At the PBEsol level, Ir3NiB3 in R-3, rhombohedral shows an E_form of -0.20 eV/atom.
According to PBEsol, Fe15GaGe4 in P4/mmm, tetragonal has an electronic density of states near the Fermi level (within about 0.4 eV) of 0.823 states/eV per atom, a spin polarisation near the Fermi level of -51.06 %, an arithmetic mean of the Voigt and Reuss shear moduli of 78.65 GPa, a Young's modulus E in the Hill approximation of 209.6 GPa, a single-crystal elastic constant C11 of 260.7 GPa and a single-crystal elastic constant C12 of 182.6 GPa.